Calculated properties

* (100)-oriented monoclinic ordered TiSi0.5Ge1.5 surface (C2), 8.6 Å thick layer: r²SCAN (remark: doubtful: it includes the strain energy of another functional's geometry) surface energy σ 1.5 J/m²
* rock-salt TiN (Fm-3m), (110) surface, 6.0 Å film: GGA-PBEsol surface energy σ 3.0 J/m²
* (110)-oriented tetragonal Hf2Ta3C5 surface (I4/mmm), 9.1 Å thick layer: MACE-MPA-0 (machine-learned potential) surface energy σ 1.9 J/m²
* (110)-oriented tetragonal Cs2RbI3 surface (I4/mmm), 3.8 Å thick layer: GGA-PBEsol surface energy σ 0.1 J/m²
* (010)-oriented orthorhombic Y2O3 surface (Pbcn), 5.8 Å thick layer: PET-MAD-S 1.6 (machine-learned potential) surface energy σ 1.6 J/m² [experiment: Y2O3 (cubic, Ia-3): mean surface energy 1.66 J/m² (surface enthalpy)]
* Ga2AlP2As (P3m1), (11-20) surface, 3.9 Å film: r2SCAN+D3(BJ)-ATM (remark: doubtful: it includes the strain energy of another functional's geometry) surface energy σ 0.8 J/m²
* (10-10)-oriented wurtzite AlN surface, 16.3 Å thick layer: SevenNet-0 (machine-learned potential) surface energy σ 2.1 J/m²
* TaCo2Cu (P3m1), (11-20) surface, 8.0 Å film: GGA-PBEsol surface energy σ 1.8 J/m²
* (0001)-oriented dhcp Co surface (P63/mmc), 14.1 Å thick layer: GGA-PBE surface energy σ 2.1 J/m² [experiment: Co (phase not stated): mean surface energy 2.282 J/m² (high temperature, printed temperature unit doubtful)]
* (100)-oriented anti-Ruddlesden–Popper Ca4Bi2O surface, 4.7 Å thick layer: GGA-PBEsol surface energy σ 0.7 J/m²
* Li2Sr2CTe (Pmn21), (100) surface, 4.1 Å film: GGA-PBEsol surface energy σ 0.4 J/m²
* (11-20)-oriented hexagonal TiRh surface (P-6m2), 10.0 Å thick layer: WC (remark: doubtful: it includes the strain energy of another functional's geometry) surface energy σ 1.9 J/m²
* rock-salt BaSe (Fm-3m), (001) surface, 16.4 Å film: GGA-PBEsol surface energy σ 0.3 J/m²
* (110)-oriented zinc-blende BP surface, 20.9 Å thick layer: MACE-MPA-0 (machine-learned potential) surface energy σ 1.7 J/m²
* Ta2NbN3 (Ima2), (010) surface, 4.5 Å film: DFT-LDA surface energy σ 3.8 J/m²
* (110)-oriented tetragonal Ti4CN3 surface (P4/mmm), 6.3 Å thick layer: WC (remark: doubtful: it includes the strain energy of another functional's geometry) surface energy σ 1.6 J/m²